First-principles data

With r²SCAN+SOC, we obtain for lithium indium telluride (space group R-3m, no. 166) an E_form of -0.66 eV atom⁻¹.